{"formula": "Pd impurity at the bcc Mo Σ7 (321)[-111] symmetric tilt GB", "case": "substituting for Mo 0.8 Å from the boundary plane, one solute atom per 0.93 nm²", "xc": "DFT-r2SCAN", "remark": "this method missed its lab check", "segregation energy relative to a substitutional site in bulk Mo (negative = favorable segregation) [eV]": -0.81}
{"formula": "Ga_Hf defect near the interface between amorphous HfO2 and the amorphous In3GaZn2O8 beneath it", "case": "5.8 Å into the amorphous HfO2 from interface 1, at a site bonded to 6 O", "xc": "TASK", "remark": "one site in one model; a metastable level in HSE06; involves a charge at which the stack's own anions bond to each other; the same calculation in HSE06 missed its lab check", "ε(+1/0) − E_VBM, a-In3GaZn2O8 [eV]": 0.08}
{"formula": "V_O near the a-HfO2/a-SiO2 interface, model 2", "case": "5.3 Å into the amorphous SiO2 from interface 1, total charge 0, reaction: Si-Si + a free H atom → Si• + H-Si, or a bridge of H", "xc": "LC-ωPBE", "remark": "one path at one site in one model; not checked against measurements", "energy of the initial state relative to the neutral site alone and an isolated H atom [eV]": 0.08, "transition-state energy relative to the neutral site plus a free H atom [eV]": 0.22, "final-state energy relative to the neutral site and a free H atom [eV]": -1.62}
{"formula": "α-alumina", "sg": "R-3c, no. 167", "case": "Hf incorporated on the Al sublattice neighboring Si incorporated on the Al sublattice, charge 0, C3 symmetry", "xc": "HSE06 at r²SCAN's lattice", "mean Si–O distance (defect Si to 3 O neighbours) [angstrom]": 1.717}
{"formula": "AlGa7As8", "sg": "F-43m, no. 216", "case": "Pb incorporated on the Al sublattice, an ordered alloy, with the pure elements as reservoirs", "xc": "r²SCAN with HSE06 band edges", "remark": "not checked against measurements", "formation energy with the Fermi level at midgap [eV]": 2.00, "energetically most favorable charge state, Fermi level halfway between VBM and CBM [e]": 1}
{"formula": "ruthenium aluminide (RuAl)", "sg": "Pm-3m, no. 221", "case": "Mn–Mn solute pair (both atoms on Al lattice sites), CsCl type structure, 108-site supercell", "xc": "RPBE on rescaled r²SCAN geometries", "remark": "not checked against measurements; the lone Mn would take another site where the host is poor in Ru", "binding energy of the lowest-energy configuration found (positive = attractive) [eV]": 0.002}
{"formula": "fragmentation of surface-bound Mo(NH3)P(PF3)3 into surface-bound MoP(PF3)3 and NH3 on the (001) face of beta-Mo2N terminated by molybdenum and nitrogen", "xc": "harmonic transition-state theory on r²SCAN+rVV10//rev-vdW-DF2", "remark": "the same calculation in rev-vdW-DF2 missed its lab check on barriers; the program warned about an electronic state", "log10 of the backward rate constant in site⁻¹ s⁻¹ at 300 °C and unit coverages": 2.3}
{"formula": "C dangling bond (backed by three Si, a C adatom over a second-layer C) near the interface of SiO2 on the polar faces of 4H-SiC (model 2)", "case": "0.5 Å into the amorphous SiO2 from interface 1, the Si face, (0001), of 4H-SiC against SiO2, total charge 0, reaction: C• + H2 → C-H + H", "xc": "HISS", "remark": "one path at one site in one model; the released atom ends up bonded, not free; the same calculation in HSE06 missed its lab check", "activation energy of the forward reaction [eV]": 0.30, "reverse activation energy [eV]": 3.27, "ΔE_rxn [eV]": -2.96}